Computed values

moly disilicide (I4/mmm), Co diffusion via vacancies, substituting for Si, as a complex with a vacant Si site / DFT (r2SCAN) (remark: not checked against measurements; may not be converged with the cell's size) / solute-vacancy binding energy (positive if they attract): -0.15 eV
rhodium aluminide (Pm3̄m), Ir diffusion via vacancies, from substitutional Ir on the Al sublattice plus an Al vacancy, the most stable pair having Ir on an Rh site / DFT (r2SCAN) (remark: not checked against measurements; the host rearranges differently round the pair and the lone vacancy) / solute-vacancy binding energy (positive if they attract): 0.32 eV
pentatitanium trisilicide (P6₃/mcm), Rh diffusion via vacancies, substituting for Ti, as a complex with a vacant Ti site / RPBE on r2SCAN geometries (remark: not checked against measurements) / solute-vacancy binding energy (positive if they attract): 0.27 eV
trinickel silicide (Pm3̄m), Sn diffusion via vacancies, from substitutional Sn on the Ni sublattice plus an Ni vacancy, the most stable pair having Sn on an Si site / PBEsol on r2SCAN geometries (remark: not checked against measurements; the host rearranges differently round the pair and the lone vacancy) / solute-vacancy binding energy (positive if they attract): 0.65 eV